First-principles data

rhombohedral LaAlO3 (space group R-3c), Nb on La's site by r2SCAN with HSE06 band edges (remark: less sure for a partly filled d or f shell; r2SCAN misplaces the host's 4f levels; the host's gap may be too narrow) => (+2/+1) double donor level above the valence band 2.80 eV, (+2/+1) double donor level below the conduction band 2.52 eV, (+1/0) donor level above the valence band 3.42 eV, (+1/0) donor level below the conduction band 1.90 eV, (0/-1) acceptor level above the valence band 4.90 eV, (0/-1) acceptor level below the conduction band 0.42 eV
2H-AlN, pair made of a titanium atom occupying an aluminum lattice site and a beryllium atom occupying an aluminum lattice site (TiAl–BeAl), ground-state structure at each charge state q by r2SCAN (remark: its two charges lie on unlike sites or axes; one charge would lose its carrier to a band; not checked against measurements) => (+1/0) donor level above the valence band -0.06 eV, linear pressure coefficient of ε(+1/0) − E_VBM -18 meV/GPa, pressure derivative of the (+1/0) level depth below the conduction-band minimum 60 meV/GPa
BN (space group F-43m), Cu on B's site, net spin 3 μB at charge +1 and 2 μB at charge 0 by r2SCAN (remark: this method missed its lab check) => (+1/0) donor level above the valence band 0.45 eV, (+1/0) donor level below the conduction band 4.54 eV
4H-SiC (space group P63mc), Ga on Si's site next to interstitial O, in its lowest form at each charge by r2SCAN (remark: the pair may not be bound; not checked against measurements) => (0/-1) acceptor level above the valence band 1.23 eV, linear pressure coefficient of ε(0/-1) − E_VBM 1 meV/GPa, pressure derivative of the (0/-1) level depth below the conduction-band minimum 1 meV/GPa
ordered Ga0.25Al0.75P (space group P-43m, no. 215), nickel atom occupying a gallium lattice site (NiGa), ordered alloy by HSE06 (remark: less sure for a partly filled d or f shell; a charge may not be stable; this method missed its lab check) => (-1/-2) double acceptor level above the valence band 2.01 eV, (-1/-2) double acceptor level below the conduction band 0.30 eV
2H-MoTe2 (space group P63/mmc), interstitial W by G0W0@r2SCAN + r2SCAN+rVV10 relaxation energies (remark: a lower state may be missing; spin-orbit coupling matters here, and is left out; less sure for a partly filled d or f shell; a charge may not be stable; not converged with the cell's size; not checked against measurements) => (+2/+1) double donor level above the valence band 0.07 eV
Ti on W's site in free-standing monolayer WSSe (Janus 2H) by dielectric-dependent range-separated hybrid r2SCAN (remark: such values missed their lab check) => (0/-1) acceptor level above the valence band 1.14 eV, (0/-1) acceptor level below the conduction band 1.63 eV, vacuum-aligned ε(0/-1) -4.98 eV, (-1/-2) double acceptor level above the valence band 2.10 eV, (-1/-2) double acceptor level below the conduction band 0.66 eV, vacuum-aligned ε(-1/-2) -4.01 eV
bixbyite In2O3 (space group Ia-3), Ga on In's site next to Mo on In's site, in its lowest form at each charge by r2SCAN (remark: its two charges lie on unlike sites or axes; not checked against measurements) => (+3/+2) triple donor level above the valence band 1.09 eV, linear pressure coefficient of ε(+3/+2) − E_VBM -27 meV/GPa, pressure derivative of the (+3/+2) level depth below the conduction-band minimum 60 meV/GPa
Si-I, pair made of interstitial iron and a substitutional gold dopant (Fe_i–Au_Si), ground-state structure at each charge state q by DD-r2SCAN (remark: the spin is unsure) => (0/-1) acceptor level above the valence band 0.79 eV, linear pressure coefficient of ε(0/-1) − E_VBM 3 meV/GPa, pressure derivative of the (0/-1) level depth below the conduction-band minimum -20 meV/GPa
2H-WS2 (space group P63/mmc), N on S's site, net spin 1 μB at charge 0 and 0 μB at charge -1 by DD-r2SCAN (remark: depends on the cell's size) => (0/-1) acceptor level above the valence band 0.24 eV, (0/-1) acceptor level below the conduction band 1.27 eV
monoclinic HfO2, interstitial iron (Fe_i), net magnetization 2 μB (q = 0), 1 μB (q = -1) by HSE06 => (0/-1) acceptor level above the valence band 5.12 eV, (0/-1) acceptor level below the conduction band 0.60 eV
cubic AlAs, chromium atom occupying an aluminum lattice site (CrAl), net magnetization 2 μB (q = +1), 3 μB (q = 0) by HSE06 (remark: may be a broken-symmetry spin state) => (+1/0) donor level above the valence band 0.34 eV, (+1/0) donor level below the conduction band 1.74 eV
rhombohedral BaTiO3 (space group R3m), interstitial Pd by DD-RSH-CAM (remark: a lower state may be missing; less sure for a partly filled d or f shell; a charge may not be stable; this method missed its lab check) => (+2/+1) double donor level above the valence band 3.54 eV, (+2/+1) double donor level below the conduction band 1.65 eV, (+1/0) donor level above the valence band 3.66 eV, (+1/0) donor level below the conduction band 1.53 eV
monoclinic ZrO2 (space group P21/c), La on Zr's site next to N on O's site, in its lowest form at each charge by HSE06 (remark: not checked against measurements) => (+3/+1) transition level above the valence band 1.65 eV, linear pressure coefficient of ε(+3/+1) − E_VBM -12 meV/GPa, pressure derivative of the (+3/+1) level depth below the conduction-band minimum 8 meV/GPa
3C-GaP, interstitial hydrogen (H_i), overall spin moment 0 μB when the defect charge is +1, 1 μB when it is 0, metastable arrangement when it is +1 by HISS (remark: one charge is never the lowest (negative U); this method missed its lab check) => (+1/0) donor level above the valence band 1.42 eV, (+1/0) donor level below the conduction band 1.12 eV
an extra Sr atom in amorphous SiBCN with 8% H, mean over cells' lowest sites by r2SCAN (remark: not checked against measurements; the glass is a bond-switching model; the guest binds to a flaw of the glass in some cells; a charge between them is left out, as it didn't stay on the guest) => (+2/0) transition level above the valence band 0.64 eV
monoclinic Ga2O3, pair made of a missing oxygen atom and a calcium atom occupying a gallium lattice site (VO–CaGa), 3 Ga around the O site (mean 1.91 Å) and 6 O around the Ga site (mean 2.00 Å), M = 0 μ_B for charge +1, 1 μ_B for charge 0 by HISS (remark: one charge is never the lowest (negative U); this method missed its lab check) => (+1/0) donor level above the valence band 4.13 eV, (+1/0) donor level below the conduction band 1.26 eV
MgAl2O4 spinel, interstitial gold (Au_i) by G0W0@r2SCAN + r2SCAN relaxation energies (remark: a lower state may be missing; spin-orbit coupling matters here, and is left out; less sure for a partly filled d or f shell; the host's gap may be too narrow; not converged with the cell's size; not checked against measurements) => (+2/+1) double donor level above the valence band 2.00 eV, (+1/-1) transition level above the valence band 6.32 eV
monoclinic As2Se3 (space group P2_1/c, no. 14), iodine atom occupying a selenium lattice site (ISe), occupying 4e with 2 As neighbours at an average 2.43 Å by G0W0@r2SCAN + r2SCAN+rVV10 relaxation energies (remark: not converged with the cell's size; not checked against measurements) => (+1/0) donor level above the valence band 1.24 eV
ordered In0.25Al0.75P (space group P-43m, no. 215), iron atom occupying an indium lattice site (FeIn), ordered alloy by r2SCAN with HSE06 band edges (remark: less sure for a partly filled d or f shell; the host's gap may be too narrow; this method missed its lab check) => (0/-1) acceptor level above the valence band 1.40 eV, (0/-1) acceptor level below the conduction band 1.00 eV
ordered Ga0.75Al0.25P (space group P-43m, no. 215), tin atom occupying a gallium lattice site (SnGa), ordered alloy by HSE06 (remark: a less sure level; may be too deep; this method missed its lab check) => (+1/0) donor level above the valence band 2.14 eV, (+1/0) donor level below the conduction band 0.15 eV
Si2CN4 (space group Aea2, no. 41), hafnium atom occupying a carbon lattice site (HfC) by HSE06 (remark: spin-orbit coupling matters here, and is left out; less sure for a partly filled d or f shell; the host's gap may be too narrow) => (+1/0) donor level above the valence band 1.92 eV, (+1/0) donor level below the conduction band 3.86 eV
HfZrO4 (space group Cmmm), interstitial Pt by G0W0@r2SCAN + r2SCAN relaxation energies (remark: a lower state may be missing; spin-orbit coupling matters here, and is left out; less sure for a partly filled d or f shell; an unsure finite-size correction; the host's gap may be too narrow; not converged with the cell's size; not checked against measurements) => (+4/+2) transition level above the valence band 2.00 eV
beta-Si3N4, pair made of a silicon-on-nitrogen antisite and a magnesium atom occupying a silicon lattice site (SiN–MgSi), N site in a shell of 3 Si, mean radius 1.73 Å, charge states 0 and -1 with net moments of 1 μB and 0 μB respectively, the -1 state being metastable by HISS (remark: this method missed its lab check) => (0/-1) acceptor level above the valence band 4.43 eV, (0/-1) acceptor level below the conduction band 2.19 eV
zircon-type HfSiO4, copper atom occupying a hafnium lattice site (CuHf), net magnetization 2 μB (q = -1), 1 μB (q = -2) by HISS (remark: this method missed its lab check) => (-1/-2) double acceptor level above the valence band 1.77 eV, (-1/-2) double acceptor level below the conduction band 6.44 eV
zinc-blende ZnS, pair made of interstitial hydrogen and a sodium atom occupying a zinc lattice site (H_i–Na_Zn), ground-state structure at each charge state q by HSE06 (remark: the pair may not be bound; not checked against measurements) => (0/-2) transition level above the valence band 2.83 eV, linear pressure coefficient of ε(0/-2) − E_VBM 1 meV/GPa, pressure derivative of the (0/-2) level depth below the conduction-band minimum 62 meV/GPa
Ni atom inserted into amorphous Zr2Al2O7, mean over the most stable site of each cell by PBEsol on r2SCAN geometries (remark: not checked against measurements; a learned potential made the glass) => (+3/+2) triple donor level above the valence band 0.75 eV, (+2/+1) double donor level above the valence band 1.55 eV
cubic La2O3, niobium atom occupying a lanthanum lattice site (NbLa), 24d Wyckoff site with 6 oxygen neighbors, average site–O distance 2.45 Å by HSE06 (remark: less sure for a partly filled d or f shell; r2SCAN misplaces the host's 4f levels; the host's gap may be too narrow) => (0/-1) acceptor level above the valence band 4.56 eV, (0/-1) acceptor level below the conduction band 0.38 eV
Al2SbAs (space group P-4m2), Li on Al's site, an ordered alloy by r2SCAN+rVV10 with HSE06 band edges (remark: spin-orbit coupling matters here, and is left out) => (-1/-2) double acceptor level above the valence band 0.83 eV, (-1/-2) double acceptor level below the conduction band 0.50 eV
As-for-Ga substitution in a freestanding monolayer of GaSe by r2SCAN+rVV10 (remark: an unsure charge correction; such values missed their lab check) => (-1/-2) double acceptor level above the valence band 2.60 eV, (-1/-2) double acceptor level below the conduction band -0.01 eV, vacuum-aligned ε(-1/-2) -3.48 eV
InGaZnO4 (space group P2/m, no. 10), pair made of an oxygen self-interstitial and an oxygen self-interstitial (O_i–O_i), no cation disorder, net spin moment per supercell 1 μB in charge state +1 and 0 μB in charge state 0 by r2SCAN (remark: one charge is never the lowest (negative U); the pair isn't bound at some charges; one charge would lose its carrier to a band; this method missed its lab check) => (+1/0) donor level above the valence band -0.04 eV, (+1/0) donor level below the conduction band 1.83 eV
ferroelectric LiTaO3 (space group R3c), interstitial Ag by HSE06 (remark: a lower state may be missing; a less sure level; less sure for a partly filled d or f shell; an unsure finite-size correction; a charge may not be stable; the carriers may be the host's own; the host's gap is unsure; the guest may have taken a host atom's site; this method missed its lab check) => (+5/+4) transition level above the valence band 0.80 eV, (+5/+4) transition level below the conduction band 4.63 eV